DFT results

optB88-vdW//rev-vdW-DF2 gives H adsorbed on the Ni/Si-terminated (111) surface of NiSi with 3.5 preadsorbed Cl atoms per nm² (periodic surface cell of 1.16 square nanometres) (remark: the same calculation in rev-vdW-DF2 missed its lab check on clean surfaces; the layer rearranges into a higher form than its reference, and a lower one may exist) a formation energy (against H2(g)) of -0.08 eV and a change in adsorption energy from the clean surface (positive if weaker) of 0.54 eV.
DD-PBE0 predicts that interstitial O in amorphous In-Ga-Zn-O with an In:Ga:Zn atomic ratio of 2:1:3 (at a site where it rests at charge 0 as a peroxide ion, with O bonded to Zn at 1.90 Å, Zn at 2.05 Å, and O bonded to Zn at 2.08 Å, Zn at 2.12 Å, In at 2.14 Å, Fermi level at the conduction band minimum, against ½O2) (remark: a learned potential made the glass; not checked against measurements, and a related check on crystals missed; one site in one model) has a formation energy (charge 0) of 0.84 eV and a formation energy (charge -2) of -1.81 eV.